Calculated properties

crystal, space group, case, functional, remark, EA [eV], lab value
Ti2SnGeO8(010), #71, t_film = 9.8 Å, PBE0, -, 5.62, -
indium nitride(10-10), -, t_film = 12.3 Å, PBE+D3, -, 4.79, InN (P63mc): electron affinity 5.7 eV
SnGePI, -, sheet, DFT (r2SCAN), -, 4.13, -
TiSn2S4Se2, Cm, "sheet, 1 layer", r2SCAN+rVV10, doubtful, 5.82, -
Li2HCl(11-20), #166, t_film = 5.0 Å, DFT (r2SCAN), -, 1.34, -
Mg2Sn3O8(100), #12, t_film = 4.9 Å, PBE+D3(BJ), -, 3.32, -
platinum disulfide, #164, "sheet, 1-layer", hybrid DFT (HSE06), -, 4.37, -
Bi3SbSe2Te4, #8, "sheet, 2L", HSEsol, doubtful, 5.22, -
aluminum nitride(10-10), -, t_film = 13.6 Å, r2SCAN+D3(BJ), -, 2.58, AlN (P63mc): electron affinity 1.9 eV
In2PSb(11-20), #160, t_film = 4.4 Å, PBE+D3(BJ), -, 3.57, -
YScInN3, Imm2, "(010) surface, 9.4 Å film", HSE03, -, 2.15, -
tin dioxide(0001), #154, t_film = 10.4 Å, SCAN, -, 5.55, SnO2 (P42/mnm): electron affinity 4.9 eV
K3Sb, P63/mmc, "(0001) surface, 16.0 Å film", HSE06@PBE, -, 1.72, "K3Sb (hexagonal, P63/mmc): electron affinity 1.6 eV (n-type)"
Sc2TiSiO7(010), #8, t_film = 8.7 Å, HSE03, -, 1.87, -
Ga2AlAs3, I-4m2, "(100) surface, 10.2 Å film", DFT (LDA), -, 4.50, -
Janus SnSSe, -, "sheet, 2L", HSE06@PBE, doubtful, 5.36, -
wurtzite magnesium sulfide(10-10), -, t_film = 13.9 Å, LAK, -, 2.59, -
SnSi(100), #51, "hydrogen-terminated film, 6.4 Å thick", DFT-PBE, -, 4.02, -
BiSbTe3, #160, "sheet, 1-layer", PBE+D3(BJ), -, 4.23, -
Y3In2N5(11-20), #166, t_film = 5.2 Å, hybrid DFT (HSE06), -, 3.03, -
β-silicon nitride(0001), #176, t_film = 7.3 Å, DFT-PBE, -, 3.90, Si3N4 (amorphous): electron affinity 2.1 eV
GaAlN2, -, "(11-20) film, approximately 8 Å thick, with Sc on the outermost Ga sites", DFT (r2SCAN), -, 1.76, -
antimony selenide, #62, "sheet, 1-layer", BLYP+D3, -, 4.32, Sb2Se3 (Pnma): electron affinity 4.15 eV
GeSiP2, -, sheet, DFT-PBEsol, -, 4.10, -
Cu4TiS4(001), #121, t_film = 20.9 Å, WC, -, 4.80, -
Ga2AlN3, P3m1, "(11-20) surface, 4.7 Å film", DFT (LDA), -, 4.26, -
Zn3SeTe2(11-20), #156, t_film = 8.5 Å, PBEsol+D3, -, 3.49, -
sinoite (disilicon dinitride oxide), -, "(110) facet, t_film = 9.4 Å", PBE0, -, 2.13, -
matlockite PbFCl(100), -, t_film = 4.0 Å, DFT (LDA), -, 3.47, -
Al2AsSb(11-20), #156, t_film = 8.4 Å, HSE06@PBE, -, 3.58, -
Hg4ZnSe5(11-20), #160, t_film = 6.5 Å, DFT-PBE, -, 4.61, -
WMoS2Te2, Cm, "sheet, 1 layer", vdW-DF-C09, doubtful, 4.72, -